* HfZrNi₂Cu₂Al₂ in P3̄m1, no. 164, 2 + 2 superlattice: r2SCAN+rVV10 ΔE_f -0.52 eV per atom
* HfTiN in P2/m, no. 10: DFT-r2SCAN ΔE_f -1.38 eV per atom
* Ti₆NbMoCu₄ in Pmmm, no. 47, 1 + 1 superlattice: DFT-PBEsol ΔE_f -0.06 eV per atom
* MnFe₂ in Fmmm, no. 69: SCAN (remark: doubtful: it includes the strain energy of another functional's geometry) ΔE_f 0.14 eV per atom
* Hf₂IrPdSi₂ in Pmc2₁, no. 26, 1 + 1 superlattice: DFT-HSE06 ΔE_f -1.14 eV per atom
* YCu₃AsP in P3̄m1, no. 164, 2 + 2 superlattice: PET-MAD-S 1.6 (machine-learned potential) ΔE_f -0.61 eV per atom
* ZnCd5SeSTe4 in P3m1, 1 + 1 superlattice: DFT-PBEsol ΔE_f -0.42 eV per atom
* CoRu₂Sb in P4/mmm, no. 123: DFT-PBEsol (remark: not the ground state) ΔE_f 0.23 eV per atom